Calculations on a substitutional Se impurity at the S site (Se$_{\mathrm{S}}$) in SnTaS$_2$ (#194) (substituted fraction x = 1/16) with r²SCAN (remark: doubtful) yield an average DOS within approximately ±0.4 eV of the Fermi level of 0.249 states/eV per atom.
Calculations on Nb$_3$Te$_4$ (#176) with r2SCAN+rVV10 yield an average DOS within approximately ±0.4 eV of the Fermi level of 0.365 states/eV per atom.